DFT results

Heusler Ru2TaGa(1 1 0) surface | r²SCAN | workfunction 4.56 eV
BaRuGe (P4/nmm), (001) surface | PBE | workfunction 2.01 eV